DFT results

Crystal  Space group  System  Theory  Result
B2 TiRu  -  titanium-site gadolinium ($\mathrm{Gd_{Ti}}$), 1/16 substitution  SOGGA  density of states within about 0.4 eV of the Fermi level 0.308 states/eV per atom; spin polarisation near the Fermi level -2.60 %; net spin moment of the cell 7.043 μB; largest spin moment on one atom 6.774 μB
BaPt(11-20) surface  P6$_{3}$/mmc, no. 194  5.0 Å thick film  PBEsol  calculated band gap 0.00 eV
LaRh$_{2}$P$_{2}$(1 0 0) surface  P4/nmm, no. 129  12.5 Å thick film  HSE06  calculated band gap 0.00 eV
Ta$_{3}$W$_{2}$Mo$_{2}$P$_{7}$  P3m1, no. 156  neutral phosphorus vacancy defect ($\mathrm{Vac_{P}}$) (site 1 of 7), 42-atom simulation cell  PBEsol  density of states within about 0.4 eV of the Fermi level 0.421 states/eV per atom
CoPt$_{3}$Al$_{4}$  R3, no. 146  -  r2SCAN  density of states within about 0.4 eV of the Fermi level 0.512 states/eV per atom; shear modulus (Hill average) 74.10 GPa; Young's modulus (Hill average) 197.4 GPa; energy of mixing from PtAl and CoAl in the P213 structure 31.54 meV/atom; Poisson's ratio (Hill average) 0.332; longitudinal speed of sound in a polycrystal 5.124 km/s
SrMg$_{2}$N$_{2}$  P4mm, no. 99  neutral interstitial lithium ($\mathrm{Li_{i}}$), 30-site supercell, all Δμ = 0 relative to the elemental phases  MACE-MPA-0 (machine-learned potential)  formation energy 0.24 eV
RuPSe  P2$_{1}$/c, no. 14  -  r2SCAN  calculated widest gap near the Fermi level 0.335 eV; calculated gap between filled and empty levels 0.335 eV
Sc$_{4}$BiSb$_{2}$  I-42d, no. 122  antimony-site germanium ($\mathrm{Ge_{Sb}}$), 1/8 substitution  r2SCAN  density of states within about 0.4 eV of the Fermi level 0.932 states/eV per atom